cesium rhodium fluoride Cs$_{2}$RhF$_{5}$ [P4/mmm] by r²SCAN -> ρ$_{calc}$ 4.416 g/cm^3, average nearest-neighbor distance 2.267 angstrom, unit-cell parameter a 6.567 angstrom, c 4.043 angstrom, d$_{avg}$ (F site to first-shell neighbours) 1.996 angstrom
Cr2Se2ClI [Pmm2] by MVS -> largest local spin magnetic moment μ$_{spin}$ 3.249 Bohr magnetons
intermetallic IrCu$_{6}$ [R-3m] by SevenNet-l3i5 (machine-learned potential) (remark: without LO-TO splitting) -> highest optical phonon frequency at Γ 274 cm-1
zinc-blende SnC [F-43m] by GLLB-SC -> calculated VBM–CBM gap 1.20 eV
Fe2CoSn [F-43m] by GGA-PBEsol -> magnetic moment per atom 1.36 μ_B/atom
C$_{4}$H$_{5}$NO$_{4}$Se [P-1], cell parameters taken from C$_{4}$H$_{5}$NO$_{4}$S by LDA (remark: doubtful) -> m$_{e}$* 2.12 mₑ
MnFe2Al [F-43m] by HSE (remark: not the ground state) -> calculated VBM–CBM gap 0.00 eV
AlGaS$_{2}$Te [P4$_{3}$] by GGA-PBEsol -> average volume per atom 25.0 A^3/atom
lead tin magnesium telluride Pb$_{2}$SnMgTe$_{4}$ [C2/m] by SevenNet-l3i5 (machine-learned potential) -> G$_{H}$ 20.51 GPa, Hill Young's modulus E$_{H}$ 52.17 GPa, VRH Poisson's ratio 0.272, longitudinal wave velocity of the polycrystalline aggregate 3.110 km/s, transverse acoustic velocity v$_{T}$ in polycrystalline form 1.740 km/s, elastic Debye temperature θ$_{D}$ 180.3 K
lead titanium oxide PbTi$_{3}$O$_{7}$ [P2$_{1}$/m], uniaxial [100] strain of -3% by r²SCAN -> ΔE vs. the undeformed cell 7.057 meV per atom, uniaxial stress σ (positive in tension) -6.026 GPa
magnesium nickel tin oxide MgNiSn$_{2}$O$_{6}$ [R3], spin-polarized, FM by PBEsol+U -> calculated VBM–CBM gap 2.04 eV
TaRu [P4/mmm], +1.5% uniaxial strain along [001] by PET-OMat-S (machine-learned potential) -> ΔE vs. the undeformed cell 2.439 meV per atom, uniaxial stress σ (positive in tension) 3.228 GPa
Cu4Al3 [R3] by EAM (force field) -> lowest optical-branch frequency at the BZ center (negative for an imaginary mode) 133.9 cm-1
Pt2CuAl [P4/mmm] by HSE -> ΔE$_{f}$ -0.85 eV/atom
intermetallic Zr$_{5}$Ni$_{3}$ [P4/mmm] by SevenNet-0 (machine-learned potential) (remark: without LO-TO splitting) -> highest optical phonon frequency at Γ 175 cm-1
Ba3CoNb2O9 [P-3m1] by GAM -> calculated VBM–CBM gap 0.00 eV